Simulation summary

Q: What does rev-vdW-DF2 give for the reaction Rh(acac)(CO)2* → Rh(acac)(CO)* + CO* on Rh(111) (acac: acetylacetonate) (remark: this method missed its lab check)?
A: The activation energy from the adsorbed reactant is 0.24 eV and the transition-state level on the energy profile, with the gas-phase reactant as zero is -3.03 eV.

Q: What does r2SCAN+rVV10//rev-vdW-DF2 give for SiH$_2$F* → SiH$_2$* + F* on Mo(111) (remark: the same calculation in rev-vdW-DF2 missed its lab check)?
A: The activation energy from the adsorbed reactant is 0.49 eV.